Simulation summary

GGA-PBE predicts that the Va_Sn^{×} defect (site 1 of 2) in MgZnSn2O6 in R3 (calculated in a cell of 40 atoms) has an avg. 1NN radial relaxation around the defect (+ outward, − inward) of 0.237 Å and a largest displacement of a host atom of 0.328 Å.

HSE predicts that the (100) surface of rutile SnO2 in P42/mnm (11.9 Å film) has a calculated bandgap of 2.95 eV. Experiment gives SnO2 (P42/mnm) a band gap of 3.5 eV (n-type electrode).

PET-OMAD-S (machine-learned potential) gives Hf3ZrCN3 in Amm2 a mean atomic volume of 11.7 Å³/atom.

PBE+D3(BJ) gives a two-dimensional structure of TaWSe4 in C2/m (number of layers: 2) a cleaving energy of 0.62 J/m².

r²SCAN gives a (100)-oriented Nb2CN surface in Imm2 (8.9 Å thin film) a D(E) averaged from about 0.2 eV below to about 0.2 eV above EF of 0.560 states/eV per atom.

PET-OMat-S (machine-learned potential) gives the Ga_Si defect in Pd2SiGe in Pmc21 (1 out of 8) a substitution energy E_sub of -0.40 eV.

HSEsol gives a two-dimensional structure of C (carbon) a calculated bandgap of 0.00 eV.

r²SCAN gives a neutral Ru vacancy in B2 ZrRu in Pm-3m (32-atom cell, Zr-rich) an E_form of 0.66 eV.

PW91 predicts that a (110)-oriented L10 MnGa surface (5.6 Å thin film) has a net magnetic moment μ of 1.20 Bohr magnetons per atom.

GGA-PBEsol gives a (11-20)-oriented MnFeNi surface in P3m1 (4.9 Å thin film) (remark: doubtful) an average nearest-neighbour interatomic distance of 2.283 Å, a slab thickness between the outermost nuclei of 3.493 Å and a minimum atomic pair distance r_min of 2.250 Å.

SevenNet-0 (machine-learned potential) gives a (10-10)-oriented ZrReSi surface in P-62m (6.0 Å thin film) a surface energy of 2.52 J/m².

SCAN gives a neutral As interstitial in CuAu-ordered InAlAs2 in P-4m2 (32-atom cell) a highest spin moment of any atom of 0.167 μ_B.